Simulation summary

[HSE] KRa2Nb3O10 (space group Cmc21, no. 36): atomic volume = 15 Å³ per atom
[HSE] Rb2MgSiS4 (space group F222, no. 22): theoretical lowest direct bandgap = 4.25 eV
[r2SCAN+rVV10] Ba2SnTe3 (space group P-3m1, no. 164): mass density = 5.45 g/cm^3, E_compound − E_competing phases = 55 meV per atom, cohesive energy = 4.02 eV/atom
[r2SCAN+rVV10] CsMgI3 (space group P63/mmc): magnetization M = 0.0 μ_B/atom
[r²SCAN] CsCl-type cobalt aluminide: formation enthalpy = -0.5 eV/atom [lab value: formation enthalpy -108 kJ/mol]
[GGA-PBE] Nb2SiB (space group R-3m, no. 166): formation enthalpy = -0.4 eV/atom
[PET-OMat, harmonic (on a structure that the potential relaxed and DFT didn't)] Tl3Co4F13 (space group I4/mmm, no. 139): frequency of the softest zone-centre optic mode with a machine-learning interatomic potential (negative when imaginary) = 28 1/cm, ω_max(Γ) (MLIP, no LO-TO splitting) = 704 1/cm, MLIP-predicted frequency of the softest cell-doubling mode (negative for an unstable mode) = 13 1/cm, imaginary soft-mode frequency from an ML potential (most negative value, 0 if none) = 0 1/cm, highest phonon wavenumber calculated with a machine-learning force field = 704 1/cm, average vibrational frequency calculated with a machine-learned force field = 197 1/cm
[HSEsol] CaCuScS3 (space group P21/m, no. 11): theoretical lowest direct bandgap = 1.36 eV, mass density = 3.57 g/cm^3, E_compound − E_competing phases = -1 meV per atom